Simulation summary

| compound | symmetry | case | functional | remark | result |
|---|---|---|---|---|---|
| KAgSe | P4/nmm, No. 129 | - | SCAN0 | - | theoretical band gap 2.29 eV |
| Mo2Ru3Ni | P3m1 | (11-20) surface, 8.1 Å film | r²SCAN+rVV10 | - | surface formation energy 3.17 J/m^2 |
| AlBP2 | Pmn2_1, No. 31 | - | DFT (PBEsol) | - | E_f -0.28 eV per atom |
| Ir4Rh5 | I4/mmm | - | SCAN+rVV10 | - | near-Fermi-level density of states (DOS, window half-width ≈ 0.4 eV) 1.040 states/eV per atom |
| CaLa2Te3 | P-3m1, No. 164 | (10-10) slab, 3.9 Å film | PET-OMAD-S (machine-learned potential) | - | surface formation energy 0.76 J/m^2 |
| K2HgCl4 | C2/m | (010) surface, 8.3 Å film | HSE06 hybrid DFT | - | ionization potential 7.24 eV |
| La5NS4 | C2/m | - | DFT (PBEsol) | - | near-Fermi-level density of states (DOS, window half-width ≈ 0.4 eV) 0.450 states/eV per atom |
| RuCu2Al3 | P4/mmm, No. 123 | - | HSE06 hybrid DFT | doubtful | near-Fermi-level density of states (DOS, window half-width ≈ 0.4 eV) 0.167 states/eV per atom |